Calculated properties

Within r²SCAN+rVV10, Cs2TlBi (Fm-3m) is found to have a net magnetization of 0.00 μB per atom.
Bi4 La1 Ti3 (Fmmm) was studied in GGA-PBE, where its enthalpy of formation equals -0.46 eV atom⁻¹.